Task: estimate the LDA result for a bilayer of BiTeI (I-Bi-Te from the bottom) on BiTeI (Te-Bi-I from the bottom) sliding from AbC AcB to AbC BaC stacking (site order: bottom to top, uppercase = anion) (remark: not checked against measurements).
Answer: lattice constant (fixed at the lone layer's) 4.281 Å, change in the electrostatic potential step (vacuum above minus below) -16.3 mV, switchable 2D polarization (half the magnitude of the change in the vertical dipole per area) 0.072 pC/m, sliding barrier 18.85 meV per unit cell, sliding barrier per area 1.187 meV/Å² and peak interlayer shear stress 249 MPa

Q: What does r2SCAN give for an α-In2Se3-type monolayer of Ga2SSe2 (Se-Ga-S-Ga-Se from the bottom) (relaxed from a polar start, fourfold metal below and sixfold above) (remark: not checked against measurements; another form is lower than the polar one)?
A: The lattice constant is 3.748 Å, the thickness between its outer atomic planes is 6.09 Å, the height of the middle anion above the metals' mean is 0.342 Å, the out-of-plane 2D polarization (positive upward) is -12.07 pC/m and the electrostatic potential step (vacuum above minus below) is -1.364 V.

Task: estimate the LDA result for a bilayer of BiTeCl (Cl-Bi-Te from the bottom) on BiTeCl (Te-Bi-Cl from the bottom) sliding from AbC AcB to AbC BaC stacking (sites lettered from the bottom, anions in capitals) (remark: not checked against measurements).
Answer: lattice constant (fixed at the lone layer's) 4.183 Å, change in the electrostatic potential step (vacuum above minus below) 135.6 mV, switchable 2D polarization (half the magnitude of the change in the vertical dipole per area) 0.600 pC/m, sliding barrier 24.08 meV per unit cell, sliding barrier per area 1.589 meV/Å² and peak interlayer shear stress 349 MPa

Task: estimate the LDA result for a CuInP$_{2}$S$_{6}$-type monolayer of AgSbP$_{2}$S$_{6}$ (relaxed from a polar initial structure) (remark: not checked against measurements; another form is lower than the polar one).
Answer: lattice constant 6.189 Å, thickness between its outer atomic planes 3.34 Å, out-of-plane 2D polarization (positive upward) 1.38 pC/m and electrostatic potential step (vacuum above minus below) 0.156 V

Task: estimate the LDA result for a bilayer of H-MoSTe (S-Mo-Te from the bottom) on H-MoSTe (Te-Mo-S from the bottom) sliding from AbA BaB to AbA CbC stacking (site order: bottom to top, uppercase = anion) (remark: not checked against measurements).
Answer: lattice constant (fixed at the lone layer's) 3.292 Å

Task: estimate the LDA result for a parallel bilayer of GaSe-type AlSe on HfSe2 sliding from AbC AbbA to AbC BccB stacking (bottom-up stacking notation, uppercase anions, strained into a commensurate 1×1 cell) (remark: not checked against measurements).
Answer: lattice constant 3.685 Å, change in the electrostatic potential step (vacuum above minus below) -98.0 mV, switchable 2D polarization (half the magnitude of the change in the vertical dipole per area) 0.434 pC/m, sliding barrier (out of AbC AbbA stacking) 26.01 meV per unit cell, sliding barrier per area (out of AbC AbbA stacking) 2.211 meV/Å² and sliding barrier (out of AbC BccB stacking) 5.06 meV per unit cell

Q: What does r2SCAN+rVV10 give for the AbBcA BaCcB to AbBcA CbAaC sliding transition in a bilayer of α-In$_{2}$Se$_{3}$-type In$_{2}$S$_{3}$ with the fourfold sides outward (under +2% biaxial strain, stacking listed bottom to top, anions in uppercase) (remark: not checked against measurements)?
A: The lattice constant (fixed at the lone layer's with this strain) is 3.945 Å, the magnitude of the electrostatic potential step across a lone α-In2Se3-type In2S3 layer on this lattice is 1.599 V, the change in the electrostatic potential step (vacuum above minus below) is 24.6 mV, the switchable 2D polarization (half the magnitude of the change in the vertical dipole per area) is 0.109 pC/m, the interlayer binding energy is 16.28 meV/Å² and the peak interlayer shear stress is 409 MPa.

Q: What does r2SCAN+rVV10 give for a parallel bilayer of WSi2N4 sliding from AbBcBbA BcCaCcB to AbBcBbA CaAbAaC stacking (at +4% biaxial strain, sites lettered from the bottom, anions in capitals) (remark: not checked against measurements)?
A: The lattice constant (fixed at the lone layer's with this strain) is 3.011 Å, the change in the electrostatic potential step (vacuum above minus below) is -410.1 mV, the switchable 2D polarization (half the magnitude of the change in the vertical dipole per area) is 1.815 pC/m, the interlayer binding energy is 27.30 meV/Å², the sliding barrier is 17.43 meV per unit cell and the sliding barrier per area is 2.220 meV/Å².

Q: What does rev-vdW-DF2 give for 6-layer MoS$_{2}$ with AbA BcB CaC AbA CaC AbA stacking (site order: bottom to top, uppercase = anion) (remark: not checked against measurements)?
A: The lattice constant (fixed at the lone layer's) is 3.163 Å, the electrostatic potential step (vacuum above minus below) is -189.9 mV and the out-of-plane 2D polarization (positive upward) is -1.681 pC/m.

Task: estimate the LDA result for monolayer CdCl$_{2}$ on monolayer ZrSe$_{2}$ (parallel, AbC AbC → AbC BcA sliding) (bottom-up stacking notation, uppercase anions, strained into a commensurate 1×1 cell) (remark: not checked against measurements).
Answer: lattice constant 3.722 Å, change in the electrostatic potential step (vacuum above minus below) -65.6 mV, switchable 2D polarization (half the magnitude of the change in the vertical dipole per area) 0.291 pC/m, sliding barrier (out of AbC AbC stacking) 20.33 meV per unit cell, sliding barrier per area (out of AbC AbC stacking) 1.694 meV/Å² and sliding barrier (out of AbC BcA stacking) 5.81 meV per unit cell

Task: estimate the LDA result for a bilayer of GaSe-type Ga2SSe (S-Ga-Ga-Se from the bottom) on GaSe sliding from AbbA BccB to AbbA CaaC stacking (bottom-up stacking notation, uppercase anions, strained into a commensurate 1×1 cell) (remark: not checked against measurements).
Answer: lattice constant 3.662 Å, change in the electrostatic potential step (vacuum above minus below) 43.3 mV, switchable 2D polarization (half the magnitude of the change in the vertical dipole per area) 0.191 pC/m, sliding barrier (out of AbbA BccB stacking) 16.31 meV per unit cell, sliding barrier per area (out of AbbA BccB stacking) 1.404 meV/Å² and sliding barrier (out of AbbA CaaC stacking) 13.37 meV per unit cell

Q: What does rev-vdW-DF2 give for an antiparallel CdI$_{2}$-type bilayer of PbBr$_{2}$ shearing from AbC AcB into AbC BaC stacking (site order: bottom to top, uppercase = anion) (remark: not checked against measurements)?
A: The lattice constant (fixed at the lone layer's) is 4.374 Å, the change in the electrostatic potential step (vacuum above minus below) is 48.5 mV, the switchable 2D polarization (half the magnitude of the change in the vertical dipole per area) is 0.215 pC/m, the 2D elastic constant C11 of one layer is 15.7 N/m and the 2D elastic constant C12 of one layer is 4.1 N/m.

Task: estimate the rev-vdW-DF2 result for an antiparallel heterobilayer of MgCl$_{2}$ on PtSe$_{2}$ undergoing interlayer sliding from AbC AcB to AbC BaC (bottom-up stacking notation, uppercase anions, strained into a commensurate 1×1 cell) (remark: not checked against measurements).
Answer: lattice constant 3.684 Å, change in the electrostatic potential step (vacuum above minus below) -35.7 mV and switchable 2D polarization (half the magnitude of the change in the vertical dipole per area) 0.158 pC/m

Task: estimate the optB86b-vdW result for an antiparallel bilayer of CdI2-type ZnBr2 on GaSe sliding from AbbA BaC to AbbA CbA stacking (bottom-up stacking notation, uppercase anions, strained into a commensurate 1×1 cell) (remark: not checked against measurements).
Answer: lattice constant 3.758 Å, change in the electrostatic potential step (vacuum above minus below) 15.1 mV and switchable 2D polarization (half the magnitude of the change in the vertical dipole per area) 0.067 pC/m

Task: estimate the LDA result for a 6-layer stack of BN in Ab Ca Bc Ca Ab Bc stacking (site order: bottom to top, uppercase = anion) (remark: not checked against measurements).
Answer: lattice constant (fixed at the lone layer's) 2.489 Å, electrostatic potential step (vacuum above minus below) 147.7 mV and out-of-plane 2D polarization (positive upward) 1.308 pC/m

Task: estimate the optB86b-vdW result for an antiparallel MgI$_{2}$ bilayer undergoing an interlayer translation from the AbC AcB to the AbC BaC registry (site order: bottom to top, uppercase = anion) (remark: not checked against measurements).
Answer: lattice constant (fixed at the lone layer's) 4.146 Å, change in the electrostatic potential step (vacuum above minus below) -15.1 mV, switchable 2D polarization (half the magnitude of the change in the vertical dipole per area) 0.067 pC/m, 2D elastic constant C11 of one layer 32.3 N/m and 2D elastic constant C12 of one layer 8.3 N/m